PBEsol+SOC gives YLaAl4 in F-43m a density of states within about 0.2 eV of the Fermi level of 0.703 states/eV per atom.
DFT (r2SCAN) gives CuNiSb2 in P-3m1 ((11-20)-plane biaxial strain: +2%, cell clamped out of plane) a density of states within about 0.2 eV of the Fermi level of 0.365 states/eV per atom, a mean Fermi velocity of 7.524 10⁵ m/s, an energy relative to the unstrained cell of 9.741 meV/atom and a mean in-plane stress, positive in tension of 4.037 GPa.
LAK gives CuNi2Ta in I4/mmm (fixed HfNi2Cu cell) a density of states within about 0.2 eV of the Fermi level of 0.686 states/eV per atom, a mean Fermi velocity of 1.800 10⁵ m/s and a largest spin moment on one atom of 0.062 μB.
DFT-PBEsol gives Al3Ti2 in C2/m a density of states within about 0.2 eV of the Fermi level of 0.815 states/eV per atom, a shear modulus (Hill average) of 56.83 GPa, a Young's modulus (Hill average) of 146.0 GPa, a Drude plasma energy (mean over directions) of 2.837 eV, a resistivity times mean free path, ρλ (mean over directions) of 15.19 10⁻¹⁶ Ω m² and a Poisson's ratio (Hill average) of 0.285.
DFT-PBEsol gives Ti6PdSn2 in P-62m a density of states within about 0.2 eV of the Fermi level of 0.965 states/eV per atom, a shear modulus (Hill average) of 53.71 GPa, a Young's modulus (Hill average) of 141.5 GPa, an elastic constant C11 of 199.8 GPa, an elastic constant C12 of 107.0 GPa and an elastic constant C13 of 101.1 GPa.
DFT-PBEsol predicts that Sn2Ba in Fd-3m (remark: doubtful) has a density of states within about 0.2 eV of the Fermi level of 0.568 states/eV per atom.
DFT (LDA) gives SnSi4Ge2C in Pm a density of states within about 0.2 eV of the Fermi level of 0.116 states/eV per atom.
DFT (LDA) predicts that Al6ZrTi2 in P6/mmm has a density of states within about 0.2 eV of the Fermi level of 0.786 states/eV per atom.
DFT (LDA) predicts that Rh5Zn in P4/mmm (+1.6% biaxial strain in the (001) plane) has a density of states within about 0.2 eV of the Fermi level of 1.246 states/eV per atom, an energy relative to the unstrained cell of 7.449 meV/atom and a mean in-plane stress, positive in tension of 5.262 GPa.
hybrid DFT (HSE06) predicts that PdCuTi6 in Pm-3 has a density of states within about 0.2 eV of the Fermi level of 0.793 states/eV per atom.
DFT (r2SCAN) predicts that Si5C in P3m1 (pressurized to 2 GPa) has a density of states within about 0.2 eV of the Fermi level of 0.079 states/eV per atom.
PBEsol+SOC predicts that AlTiNi2 in Fm-3m has a density of states within about 0.2 eV of the Fermi level of 0.853 states/eV per atom.
OFR2 gives Sn3Ge2C in I-4m2 (+2% uniaxial strain along [001]) a density of states within about 0.2 eV of the Fermi level of 0.148 states/eV per atom.
DFT (r2SCAN) gives Ga2AgW in P4/mmm a density of states within about 0.2 eV of the Fermi level of 0.369 states/eV per atom, a Drude plasma energy (mean over directions) of 6.231 eV, a Drude plasma energy (in the basal plane) of 6.477 eV, a Drude plasma energy (along c) of 5.706 eV, a resistivity times mean free path, ρλ (mean over directions) of 10.22 10⁻¹⁶ Ω m² and a resistivity times mean free path, ρλ (in the basal plane) of 9.204 10⁻¹⁶ Ω m².
hybrid DFT (HSE06) predicts that Fe5Hf in F-43m has a density of states within about 0.2 eV of the Fermi level of 0.190 states/eV per atom, a spin polarisation near the Fermi level of 33.49 % and a largest spin moment on one atom of 3.165 μB.
HSE03 gives Al3AgY3Ge2 in P-62m a density of states within about 0.2 eV of the Fermi level of 0.380 states/eV per atom.
hybrid DFT (HSE06) predicts that ZnAu2LaSi in I-4m2 (fixed LaAu2ZnAl cell) has a density of states within about 0.2 eV of the Fermi level of 0.364 states/eV per atom.
DFT (r2SCAN) gives Hf4N in Cmmm a density of states within about 0.2 eV of the Fermi level of 0.386 states/eV per atom, a Drude plasma energy (mean over directions) of 2.737 eV and a resistivity times mean free path, ρλ (mean over directions) of 27.05 10⁻¹⁶ Ω m².
rVV10 predicts that hexagonal Sb2Te (+0.75% isotropic strain within the (10-10) plane) has a density of states within about 0.2 eV of the Fermi level of 0.063 states/eV per atom, an energy relative to the unstrained cell of 0.637 meV/atom and a mean in-plane stress, positive in tension of 0.393 GPa.
DFT-PBEsol gives WTa2CB2 in Amm2 a density of states within about 0.2 eV of the Fermi level of 0.541 states/eV per atom, a Drude plasma energy (mean over directions) of 4.127 eV and a resistivity times mean free path, ρλ (mean over directions) of 11.80 10⁻¹⁶ Ω m².
DFT (LDA) gives NiPdAs in P-62m a density of states within about 0.2 eV of the Fermi level of 0.639 states/eV per atom.
DFT (r2SCAN) predicts that In2La3 in Immm (-3.6% isotropic strain within the (010) plane) has a density of states within about 0.2 eV of the Fermi level of 0.728 states/eV per atom, an energy relative to the unstrained cell of 18.61 meV/atom and a mean in-plane stress, positive in tension of -2.732 GPa.
DFT-PBEsol predicts that BiGd2O2 in I4/mmm (+0.5% axial strain in the [001] direction) has a density of states within about 0.2 eV of the Fermi level of 0.140 states/eV per atom, a spin polarisation near the Fermi level of -11.20 %, a largest spin moment on one atom of 6.830 μB, an energy relative to the unstrained cell of 0.145 meV/atom and a uniaxial stress, positive in tension of 0.457 GPa.
LAK predicts that CuPtLa2 in Amm2 ((100)-plane biaxial strain: -3.6%, cell clamped out of plane) has a density of states within about 0.2 eV of the Fermi level of 0.859 states/eV per atom and a mean Fermi velocity of 3.960 10⁵ m/s.
r²SCAN+rVV10 gives Sc2P in P4/nmm (fixed Sc2As cell) a density of states within about 0.2 eV of the Fermi level of 0.768 states/eV per atom.
DFT (LDA) gives InZrMg2 in P4/mmm a density of states within about 0.2 eV of the Fermi level of 0.489 states/eV per atom and a mean Fermi velocity of 4.404 10⁵ m/s.
DFT-PBEsol gives Hf2GaBi3 in P-4m2 (-3% biaxial strain in the (001) plane) a density of states within about 0.2 eV of the Fermi level of 0.398 states/eV per atom, an energy relative to the unstrained cell of 24.93 meV/atom and a mean in-plane stress, positive in tension of -6.089 GPa.
r²SCAN-L predicts that CdSr2Si in Amm2 has a density of states within about 0.2 eV of the Fermi level of 0.700 states/eV per atom and a mean Fermi velocity of 2.260 10⁵ m/s.
DFT-PBEsol predicts that L12 Zn3Nb has a density of states within about 0.2 eV of the Fermi level of 0.339 states/eV per atom, a mean Fermi velocity of 5.550 10⁵ m/s, a shear modulus (Hill average) of 82.77 GPa, a Young's modulus (Hill average) of 208.3 GPa, an elastic constant C11 of 223.6 GPa and an elastic constant C12 of 103.4 GPa.
WC predicts that Cu4InEr in F-43m has a density of states within about 0.2 eV of the Fermi level of 3.133 states/eV per atom, a spin polarisation near the Fermi level of -89.06 % and a largest spin moment on one atom of 2.515 μB.
mBEEF gives WTa2Si2 in P4/mbm a density of states within about 0.2 eV of the Fermi level of 0.494 states/eV per atom.
r²SCAN+D3(BJ)+SOC predicts that SnHfS2Te2 in P3m1 has a density of states within about 0.2 eV of the Fermi level of 0.172 states/eV per atom.